Calculated properties

- orthorhombic Co2Si [Pnma], anti-site disordering, long-range order parameter S = 0.74 (S = 1 fully ordered, S = 0 fully random), ferromagnetic starting moments: DFT-PBEsol typical spacing from one silicon atom to the closest other silicon atom 2.56 Å, typical shortest Si–Co distance for each Si atom 2.26 Å, typical spacing from one cobalt atom to the closest other cobalt atom 2.41 Å